Calculated properties

When a (221)-oriented Nb3As surface (space group Pm-3n, #223) is calculated with r2SCAN, the E_surf is 2.0 J m-2.

When a (150)-oriented Ta2MoC3 surface (space group Immm, #71) is calculated with r2SCAN, the E_surf is 1.8 J m-2.

We ran r²SCAN+U on the (001) surface of Ni7SnTa16O48 (space group P-1) and found that its E_surf is 1.1 J m-2.

We ran r²SCAN+rVV10 on a (01-12)-oriented TaVC surface (space group P3m1, #156) and found that its E_surf is 3.2 J m-2.

When a (100)-oriented Zr2Co2Zn surface (space group P4/mbm, #127) is calculated with r2SCAN, the E_surf is 1.8 J m-2.

When a (0001)-oriented Gd2Zn17 surface (space group R-3m, #166) is calculated with r2SCAN, the E_surf is 1.2 J m-2.

When a (001)-oriented CrNi12Zn3 surface (space group P4/mmm, #123) is calculated with r2SCAN, the E_surf is 2.2 J m-2.

We ran r2SCAN on the (211) surface of AcCoC2 (space group Amm2) (no spin) and found that its E_surf is 1.4 J m-2.

When a (105)-oriented Ti3CN2 surface (space group Immm, #71) is calculated with r2SCAN, the E_surf is 1.9 J m-2.

We ran r2SCAN on a (100)-oriented MnFeAl4 surface (space group Cmmm, #65) and found that its E_surf is 1.2 J m-2.

When a (001)-oriented OsSb16Si16Te47 surface (space group P1, #1) is calculated with r²SCAN+rVV10, the E_surf is 0.2 J m-2.

When a (221)-oriented Ni3Cu surface (space group Pm-3m, #221) is calculated with r2SCAN, the E_surf is 2.2 J m-2.